Simulation summary

alpha-quartz silicon dioxide, F(O)-V(O) pair, charge 0, spin 1/2, about C1 symmetry, nucleus: O with 2 Si at 1.61 to 1.62 Å, 3.19 Å from the atom with the most spin by HSE06 -> net p spin on the atom (in its PAW sphere) 0.009 electrons
α-aluminium oxide, Sn(Al), charge 0, spin 1/2, about C3 symmetry, nucleus: O with 3 Al at 1.85 to 1.97 Å and 1 Sn at 2.21 Å, 2.21 Å from the atom with the most spin, mean of 3 alike by HSE06 (remark: this charge is never the stable one) -> net p spin on the atom (in its PAW sphere) 0.024 electrons